First-principles data

[r2SCAN with HSE06 band edges] KPO3 (P21/c), C on O's site, site 4e at 0.16 0.04 0.14: emission width at 300 K (electron capture at charge 0) = 0.93 eV
[HSE06] calcium zinc fluoride CaZn₂F₆ (P3̄1m), (101̄1)-oriented surface, outermost layer F, subsurface F and Zn, from the bulk band edges: ionization potential = 9.81 eV
[r2SCAN] hexagonal HfB₂, dilute Fe dopant (remark: it replaces Hf; with a chemical potential of -3.21 eV for the replaced atom): heat of solution from its element = 0.60 eV
[HSE06] TlPdH₂F₈ (P1̄): computed layer band gap = 3.07 eV
[r2SCAN] Mo3NiB3 (Cmcm), (100) surface, ending in Mo3NiB3 over Mo3NiB3: tensile surface stress averaged over directions = 2.4 N/m
[r2SCAN] Ca-Pd-Al compound CaPdAl (Pbcm), (100)-oriented surface, outermost layer Ca, subsurface Pd: surface energy = 0.70 J/m2
[DD-RSH-CAM] zinc-blende ZnS, As-on-S substitution (As_S): zero phonon line (electron capture at charge 0) = 2.50 eV, relaxation energy (electron capture at charge 0) = 0.57 eV, mean phonon energy (electron capture at charge 0) = 29 meV, lower bound on the Huang Rhys factor (electron capture at charge 0) = 19.8, classical barrier to nonradiative capture (electron capture at charge 0) = 1.62 eV, emission peak if radiative (electron capture at charge 0) = 1.93 eV
[HSE06] hexagonal FeInO3 (P63/mmc), (10-11) surface, ending in half a plane of In over 2 O, from the bulk band edges: electron affinity = 3.04 eV